With PBEsol, we obtain for Cs2NaInBr3Cl3 in Fmm2 a volume of 31 Å³/atom.
Calculations on Cs2AgAuTe2 in Amm2 with LDA yield a computed band gap of 0.0 eV.
With r2SCAN, we obtain for α-SnS in Pnma (-2.4% equibiaxial strain in (010)) a computed band gap of 1.2 eV. In the lab, unstrained SnS (herzenbergite, Pnma) shows a band gap of 1.1 eV (indirect).
With HSE06+D3, we obtain for Li2H6PtO6 in P-3 (-2.25% equibiaxial strain in (0001)) a strain normal to the (0001) plane of 1.250 %.
Calculations on BeMn3Te4 in Cm with HSEsol yield a magnetic moment of 0.0 μB/atom.
Calculations on Mg3ZrAu4 in Im-3m with PET-OMat-S (machine-learned potential) yield a formation energy of -0.5 eV/atom.
Calculations on Ir3Ga2Al in P4/mmm (-0.75% equibiaxial strain in (001)) with r2SCAN yield an energy relative to the unstrained cell of 1.445 meV/atom and a mean in-plane stress, positive in tension of -1.028 GPa.
With r2SCAN, we obtain for orthorhombic tridymite (SiO2) in C2221 (-2% uniaxial strain along [001]) a lowest optical phonon at the zone centre (negative if imaginary) of 52.53 cm⁻¹.
With BEEF-vdW, we obtain for Zn4InGaO7 in P6_3/mmc (-2.4% equibiaxial strain in (0001)) an energy relative to the unstrained cell of 12.10 meV/atom and a mean in-plane stress, positive in tension of -6.495 GPa.
With N12, we obtain for CsAgO2 in Pmmm (remark: doubtful) a mean electronic relative permittivity of 5.548 and a long-wavelength refractive index (mean over directions) of 2.355.
Calculations on MgGa2S2Te2 in C2 with PBEsol yield a static dielectric constant of 11.
Calculations on Li2CaMgCl6 in R3 with EV93 yield a mean electronic relative permittivity of 2.744, a long-wavelength refractive index (mean over directions) of 1.656 and a birefringence (extraordinary less ordinary index) of 0.001.
With r²SCAN+D3(BJ), we obtain for ordered BCl1.5I1.5 in P-6 (at 1.5 GPa) (remark: without LO-TO splitting) a highest zone-center phonon of 923 cm-1.
With PBEsol, we obtain for AgGa2Ge in P4/mmm a formation energy of 0.1 eV/atom.
With PBEsol, we obtain for K2NaGaI4 in P2/m (remark: doubtful) an electron effective mass of 0.48 m_e.
Calculations on WZrSiGe in Pmm2 with LDA yield a density of states within about 0.2 eV of the Fermi level of 0.438 states/eV per atom.